Computed values

Ru(10-15) with adsorbed CHCCC
functional: rev-vdW-DF2
d$_{min}$(C–Ru), adsorbate C to surface Ru: 2.09 angstrom
maximum C-C bond length within the adsorbate: 1.39 angstrom
adsorbate C–H bond length: 1.10 angstrom